PbTiN2 (space group R-3m), at a pressure of 4 GPa
functional: LDA
DOS within ~0.2 eV of EF: 0.131 states/eV per atom

Fe2IrPd2Ni3 (space group Pmm2)
functional: PBE
remark: doubtful
DOS within ~0.2 eV of EF: 0.881 states/eV per atom

CuGaTe2 (space group C2/m)
functional: r2SCAN
DOS within ~0.2 eV of EF: 0.584 states/eV per atom
mean Fermi velocity ⟨vF⟩: 6.611 10⁵ m/s

FeTe (space group P4/nmm), in the FeSe lattice
functional: LDA
DOS within ~0.2 eV of EF: 0.592 states/eV per atom
mean Fermi velocity ⟨vF⟩: 3.792 10⁵ m/s
spin polarization P close to the Fermi level: -12.95 %
highest spin moment of any atom: 2.094 μB

monoclinic BaBiO3 (space group C2/m)
functional: PBE
DOS within ~0.2 eV of EF: 0.040 states/eV per atom

CoNiSi4 (space group R-3m), -2% (0001) biaxial strain
functional: PBEsol
DOS within ~0.2 eV of EF: 0.175 states/eV per atom
strain energy per atom: 12.83 meV/atom
mean in-plane stress σ∥ (positive = tensile): -8.144 GPa

NbO2 (space group Fm-3m)
functional: PBE
DOS within ~0.2 eV of EF: 1.095 states/eV per atom
mean Fermi velocity ⟨vF⟩: 2.003 10⁵ m/s

Ce2Al2GeSi (space group Imm2), uniaxially strained by -2% along [001]
functional: PBE
DOS within ~0.2 eV of EF: 2.237 states/eV per atom
spin polarization P close to the Fermi level: 78.73 %
highest spin moment of any atom: 0.708 μB
strain energy per atom: 3.692 meV/atom
uniaxial stress (tension positive): -2.647 GPa

Fe2MnPd3Ni2 (space group Pmmm)
functional: optB88-vdW
remark: not the ground state
DOS within ~0.2 eV of EF: 0.908 states/eV per atom
spin polarization P close to the Fermi level: -7.89 %
highest spin moment of any atom: 2.831 μB

gamma′-Fe3NiN
functional: r2SCAN
DOS within ~0.2 eV of EF: 0.717 states/eV per atom
spin polarization P close to the Fermi level: -71.79 %
highest spin moment of any atom: 2.745 μB

NbFe3 (space group Fm-3m), on the lattice of NbW3
functional: PBE
DOS within ~0.2 eV of EF: 0.942 states/eV per atom
mean Fermi velocity ⟨vF⟩: 3.406 10⁵ m/s
spin polarization P close to the Fermi level: -14.33 %
highest spin moment of any atom: 2.810 μB

Zr5C2N3 (space group R-3m), +1.2% biaxial strain in the (0001) plane
functional: PBEsol
DOS within ~0.2 eV of EF: 0.248 states/eV per atom
strain energy per atom: 5.538 meV/atom
mean in-plane stress σ∥ (positive = tensile): 6.035 GPa

Hf2N2Te (space group P-3m1)
functional: r2SCAN
DOS within ~0.2 eV of EF: 0.094 states/eV per atom
modulus of rigidity (Hill average): 78.66 GPa
VRH Young's modulus: 201.4 GPa
elastic constant C11: 265.4 GPa
elastic constant C12: 129.9 GPa
elastic constant C13: 85.13 GPa

TiTaRu4 (space group F-43m)
functional: rSCAN
DOS within ~0.2 eV of EF: 1.230 states/eV per atom

NbMoO4 (space group Cmmm)
functional: PBE+U
DOS within ~0.2 eV of EF: 0.564 states/eV per atom

In2AlNSb2 (space group I-4m2), -3% (001) biaxial strain
functional: PBEsol
remark: doubtful
DOS within ~0.2 eV of EF: 0.301 states/eV per atom
strain energy per atom: 4.912 meV/atom